Simulation summary

According to SevenNet-0 (machine-learned potential), IrCuAl4 [I422] has an arithmetic mean of the Voigt and Reuss shear moduli of 10.93 GPa, a Hill Young's modulus EH of 31.75 GPa, a c11 of 133.3 GPa, a c12 of 119.2 GPa, a c13 of 90.02 GPa and a c33 of 129.2 GPa.